{"formula": "VCoPdPt", "sg": "I-4m2", "xc": "r2SCAN meta-GGA", "theoretical band gap with spin-orbit coupling [eV]": 0.00}
{"formula": "BeCl2·4H2O", "sg": "P21/c", "xc": "r2SCAN with spin–orbit coupling", "valence spin splitting [meV]": 0.00, "valence spin splitting coefficient α [eV Å]": 0.00, "conduction spin splitting [meV]": 0.00, "conduction spin splitting coefficient α [eV Å]": 0.00}